Formula	Theory	Remark	Result
C49 ZrSi2(010) contact on tetragonal Zr3GeO8(001)	r2SCAN+rVV10 with HSE06 band edges	this method failed a lab check: a barrier's change between two metals on one substrate	electron barrier 0.68 eV; hole barrier 5.03 eV
Er3Si5 on a N-terminated diamond(111) substrate	r2SCAN with HSE06 band edges	this method failed its lab check; 4f levels left out	electron barrier 2.36 eV; hole barrier 2.93 eV
Pt(111) on Y2SiO5(−111) (X2 oxyorthosilicate structure)	r2SCAN+rVV10 with HSE06 band edges	-	electron barrier 3.90 eV
BaSi6 on a Si(001) substrate, with Hf segregated at the interface	r2SCAN with HSE06 band edges	this method failed its lab check	electron barrier 0.13 eV; hole barrier 0.98 eV